crystal, symmetry, system, functional, remark, result
"fluorinated (110) face of rutile-phase SnO2 carrying 4.7 terminal and 4.7 bridging fluorine atoms per square nanometer, after exchange of 3.1 oxygen atoms per square nanometer for 2 F apiece", -, 1.29 nm² cell, HSE06//r2SCAN+rVV10, "a rebuilt layer, which a real surface needn't reach; sensitive to the slab's thickness", "shift of the vacuum level from the unmodified surface, relative to the potential deep in the slab 0.83 eV"
Mo(CH3C(O)CHC(CH2)O)(acac) adsorbed on Mo(321), -, acac: acetylacetonate, RPBE//rev-vdW-DF2, the same calculation in rev-vdW-DF2 missed its lab check, "formation energy (reference phases: Mo(s), CH4(g), H2O(g), H2(g)) 10.52 eV"
TiCl4 adsorbed on single-layer MoS2 without a substrate, -, "coverage 0.72 per nm², intact", rev-vdW-DF2//r2SCAN+rVV10, not checked against measurements, "adsorption energy, defined as E(adsorbate/surface) − E(surface) − E(free adsorbate) -0.40 eV"
the Σ3 (11-1)/(-1-15)[1-10] asymmetric tilt grain boundary in CsCl-type NiAl, -, -, r²SCAN, not checked against measurements, interfacial work of separation 4.01 J m⁻²
Os, P63/mmc, "vacancy-trapped hydrogen, vacancies in equilibrium, under 1 bar of H2, if no compound forms", RPBE on rescaled r2SCAN geometries, not checked against measurements, log10 of the equilibrium concentration of dissolved H in atoms per host atom at 100 °C -47.0; log10 of the equilibrium concentration of dissolved H in atoms per host atom at 400 °C -27.4; log10 of the equilibrium concentration of dissolved H in atoms per host atom at 800 °C -18.4
non-crystalline Ga-Zn oxide of metal composition Ga:Zn = 1:5, -, "Zn atom (with a share of the trapped electrons; neighbours O at 1.92, 2.01 and 2.16 Å; nearest metal Ga at 2.39 Å; 2.51 Å from the defect) at interstitial H (charge -1; as a hydroxyl; nearest metals Ga at 2.4 Å, Zn at 2.5 Å, Zn at 2.5 Å, Zn at 2.6 Å and Zn at 3.0 Å)", HSE06 on r2SCAN geometries, "such values missed their lab check; a learned potential made the glass; it may ionize in a larger cell; metals trap two of the electrons, and in HSE06 such forms are almost never as stable as charge +1; includes a lasting rearrangement of the glass", QCC C_Q for Zn-67 -19.8 MHz; EFG asymmetry parameter η 0.69
a-SiO2 surface terminated by 4.1 Si-CH3 nm⁻², -, "butanethiol adsorbed, 1.45 nm² cell", optB88-vdW//r2SCAN+rVV10, not checked against measurements; one patch of a glass that a learned potential made; the slab may have a lower form, E_ads of the molecule (negative = bound) -0.81 eV
Sn_B in free-standing monolayer h-BN, -, -, HSE06, "such sites, shapes and spins missed their lab check", "total magnetic moment (spin only) in charge state -1 0.0 Bohr magnetons; minimum Sn–N distance for defect charge -1 2.10 angstrom; net atomic charge of Sn from Bader analysis, charge state -1 1.17 e"
fcc Ir, Fm-3m, "Co migration by the vacancy mechanism, path: the lowest for long-range travel, on Ir's site, paired with a vacancy of Ir", PBEsol, this method missed its lab check, "lowest principal value of the migration dipole tensor, P_saddle − ⟨P_ground⟩ with the ground state averaged over its orientations (positive when it dilates the lattice) -0.9 eV; middle eigenvalue of ΔP = P_saddle − ⟨P_ground state⟩, with ⟨ ⟩ the average over orientations (positive for lattice expansion) 3.2 eV; ΔP_max, largest principal elastic dipole of the transition state after subtracting the orientation-averaged ground-state dipole (positive for dilatation of the crystal) 14.6 eV"
bare silicon (001) surface with a 2×1 reconstruction, -, "band of the Si-H stretch of SiH bonded to three Si (one mode per cell) at the reacting site after the step SnH4(g) → SnH3* + H* (at the two atoms of one dimer (bare Si and bare Si)), 2.4 nm² cell", PBEsol, "not checked against measurements; the product may have lower forms; rough, from few k-points", IR intensity per cell summed over both in-plane directions 11 km/mol
the reaction Ti(CH3)(Cp)* → Ti(CH3)* + (Cp)* on Si-terminated TiSi(210) (axes b < c < a), -, -, r2SCAN+rVV10//rev-vdW-DF2, the same calculation in rev-vdW-DF2 missed its lab check; the saddle has no imaginary mode on a rigid slab; DFT didn't follow the whole path, reaction barrier measured from the adsorbed reactant 1.85 eV
wurtzite GaN doped with 25% Er on the cation sites, -, "stress-free, one quasi-random Ga36Er12N48 cell", LDA, not checked against measurements, a lattice parameter 3.301 angstrom; lattice constant c 5.216 angstrom
Sb in place of one Al atom 4.3 Å below the Al/Rh-terminated RhAl(110) surface, -, -, rev-vdW-DF2, -, z(Sb) − z(top atoms of clean surface) -4.27 angstrom; Sb offset from the lattice site 0.04 angstrom; d_min(Sb–Rh) 2.58 angstrom; d_min(Sb–Al) 3.05 angstrom; net Bader charge of Sb 0.61 e; maximal displacement magnitude among host atoms 0.12 angstrom
WSi2, I4/mmm, "randomly placed P atoms on Si sites, 5.8 per 100 lattice sites, or 9% of the Si sites", r2SCAN on PBEsol geometries, -, "electronic density of states at the Fermi energy, N(E_F) 0.17 states/(eV atom)"
Ru(0001) (clean surface), -, "reaction Ru(cymene)(chd) → C16H21Ru* + H* (by C-H scission; Ru(cymene)(chd) = (1,3-cyclohexadiene)(p-cymene)ruthenium) at a full inhibitor layer of acetylacetone (enol) (bound by Hacac → C5H7O2* + ½ H2; 2.5 per nm²), less one molecule per cell,, 1.57 nm² cell", r2SCAN+rVV10, -, "d_TS(C–H), reacting atoms 1.61 angstrom; d_TS(H–Ru), reacting atoms 1.62 angstrom; d_TS(C–Ru), reacting atoms 2.17 angstrom"
"F–Mg pair (neutral atoms, isolated)", -, "lowest electronic state found, relative to the separate atoms", scalar-relativistic CCSD(T), not checked against measurements, E_int at R = 1.5 Å -3.450 eV